Calculated properties

When Cu2PdO3 (space group Cccm) is calculated with r²SCAN+U, the formation energy with respect to competing phases is -2 meV per atom.

When HgCd2Te3 (space group Cmc21) is calculated with r²SCAN+rVV10, the calculated bandgap energy is 0.7 eV.

When the Zr6Ti2Re (2-1-13) surface (space group R-3) is calculated with r2SCAN, the surface energy γ is 1.7 J m⁻².

When Sc2TeS2 (space group Immm) is calculated with r²SCAN+rVV10, the highest principal lattice thermal conductivity (LTC) at 300 K from an r2SCAN phonon BTE calculation is 8.01 W/(m·K).

When Te3SeO8 (space group P-1) is calculated with r²SCAN+D4 (remark: without LO-TO splitting), the highest phonon wavenumber at q = 0 (without LO–TO splitting) is 801 cm⁻¹.

When the (011) surface of Cs2Te3 (space group Cmc21) is calculated with r²SCAN+rVV10, the surface energy γ is 0.3 J m⁻².

We ran G0W0@r²SCAN on cristobalite-like GeSe2 (space group I-42d) and found that its calculated smallest vertical QP gap minus fundamental QP gap (G₀W₀ without e–h interaction) is 0.23 eV.

We ran r²SCAN+rVV10 on the K4Te3S3 (101) surface (space group P1) and found that its surface energy γ is 0.3 J m⁻².

We ran G0W0@r²SCAN, with spin-orbit coupling where it matters, at 300 K on BiNbO4 (space group C2/c) (start: r²SCAN, carriers: holes) and found that its m*_DOS (holes, G0W0) is 1.84 mₑ.

In the lab, InSeCl (CdCl2 type, R-3m) shows a density of 4.52 g/cm³ (experimental density, not X-ray). We ran HSE06+D3 on InSeCl (space group Pnnm) and found that its calculated Eg^dir is 2.73 eV and its ρ is 4.65 g/cm3.

When CsDySb2Te5 (space group Pnma) is calculated with r²SCAN+rVV10, the incompressibility is 29 GPa.

We ran r²SCAN with the coupling to phonons on Mo3C2 (space group C2/m) and found that its electronic specific heat coefficient γ calculated with r2SCAN is 15.92 mJ/(mol K²).